monoclinic PdPtGe$_2$S$_4$Se$_2$ (space group Cm, #8) by r²SCAN+rVV10 => harmonic mean of the directional hole effective masses 0.909 m_0, frequency of the highest optical mode at Γ in the computed cell 413.6 cm-1, ΔE$_{mix}$ vs. C2/m PtGeS$_2$Se and C2/m PdGeS$_2$Se -0.764 meV per atom
monoclinic W$_2$SnS$_3$Se$_3$ (space group Cm, #8) by r²SCAN+D3(BJ) => harmonic mean of the directional hole effective masses 0.806 m_0
tetragonal MgAg$_2$TiS$_4$ (space group I-42m, #121) by vdW-DF3-opt1 => harmonic mean of the directional hole effective masses 2.138 m_0
monoclinic KLi$_5$F$_6$ (space group C2/m, #12) by mBJ (remark: doubtful) => harmonic mean of the directional hole effective masses 6.589 m_0